Calculations on CaMnAl4SiO3(PO4)3(OH)5 (C2/m) with r2SCAN+U yield a nearest neighbours (H–O) of 0.97 Å, a nearest neighbours (P–O) of 1.52 Å, a nearest neighbours (Si–O) of 1.63 Å, a nearest neighbours (Al–O) of 1.82 Å, a nearest neighbours (Mn–O) of 2.11 Å and a nearest neighbours (Ca–O) of 2.44 Å.
With r2SCAN+rVV10, we obtain for orthorhombic SrSc2Se4 (Cmcm) a nearest neighbours (Sc–Se) of 2.62 Å and a nearest neighbours (Sr–Se) of 3.01 Å.
Calculations on CeRu4B4 (I41/acd) with r2SCAN yield a nearest neighbours (B–B) of 1.79 Å, a nearest neighbours (Ru–B) of 2.12 Å and a nearest neighbours (Ce–Ru) of 2.91 Å.
Calculations on orthorhombic BaCaMgTe3 (Cmcm) with r2SCAN+rVV10 yield a nearest neighbours (Mg–Te) of 2.75 Å, a nearest neighbours (Ca–Te) of 3.16 Å and a nearest neighbours (Ba–Te) of 3.52 Å.
With r2SCAN+U, we obtain for orthorhombic KHg2CoO4 (I222) a nearest neighbours (Co–O) of 1.87 Å, a nearest neighbours (Hg–O) of 2.06 Å and a nearest neighbours (K–O) of 2.89 Å.
With r2SCAN, we obtain for orthorhombic Hf4AuAl3 (Pmm2) a nearest neighbours (Al–Al) of 2.62 Å, a nearest neighbours (Au–Al) of 2.62 Å and a nearest neighbours (Hf–Al) of 2.85 Å.
Calculations on rhombohedral LaPuN2 (R-3m) with r2SCAN yield a nearest neighbours (Pu–N) of 2.46 Å and a nearest neighbours (La–N) of 2.65 Å.
Calculations on Sr5Pt2 (C2/c) with r2SCAN yield a nearest neighbours (Sr–Pt) of 3.03 Å.
Calculations on monoclinic NaGaS3 (P21) with r2SCAN yield a nearest neighbours (S–S) of 2.06 Å, a nearest neighbours (Ga–S) of 2.25 Å and a nearest neighbours (Na–S) of 2.77 Å.
With r2SCAN, we obtain for orthorhombic HfGa2Al8 (Immm) a nearest neighbours (Ga–Al) of 2.63 Å, a nearest neighbours (Al–Al) of 2.77 Å and a nearest neighbours (Hf–Al) of 2.83 Å.
With r2SCAN+rVV10, we obtain for monoclinic AuSbSe (Cm) a nearest neighbours (Au–Se) of 2.62 Å and a nearest neighbours (Sb–Se) of 2.65 Å.
With r2SCAN, we obtain for NaMgAsO4 (Pnma) a nearest neighbours (As–O) of 1.67 Å, a nearest neighbours (Mg–O) of 2.04 Å and a nearest neighbours (Na–O) of 2.28 Å.